| crystal | space group | system | functional | remark | result |
|---|---|---|---|---|---|
| Ca2Ga2O5 | Ima2, no. 46 | ε_biax = -2% in the (001) plane | DFT (r2SCAN) | - | ΔE vs. the undeformed cell 9.738 meV atom⁻¹; average in-plane normal stress (+ tensile, − compressive) -6.309 GPa |
| TaWCN | P3m1 | - | DFT-PBEsol | - | formation enthalpy -0.4 eV atom⁻¹ |
| La2AgSi | Fm-3m, no. 225 | - | SG4 | - | N(E) within ~0.2 eV of EF 0.922 states/eV per atom; average electron speed at the Fermi level 2.543 10⁵ m/s; polycrystalline Poisson's ratio ν (Hill average) 0.349; longitudinal sound speed in the polycrystalline material 3.710 km/s; polycrystalline shear wave velocity 1.789 km/s; ΘD (elastic) 203.9 K |
| La2CdPtO6 | R-3, no. 148 | uniaxially strained by -2.4% along [1-100] | evGW@r2SCAN | - | computed bandgap 4.0 eV |
| Li7Nb12N24 | P-1, no. 2 | - | DFT-PBEsol | - | bulk modulus K 91 GPa |
| Ti5Cd2 | C2/m | - | PET-OMat-S (machine-learned potential) | - | cell volume per atom 18 Å³/atom |
| PdCu5Sn2 | Pmm2, no. 25 | - | SevenNet-l3i5 (machine-learned potential) | without LO-TO splitting | maximum zone-center phonon frequency (no LO-TO splitting) 204 cm⁻¹ |
| AgMnSnSe4 | Imma | - | PBEsol+DMFT | - | computed bandgap 0.0 eV |